Computed values

Se5Th2 (#60), structure from r2SCAN relaxation by B3LYP → calculated band gap 1.74 eV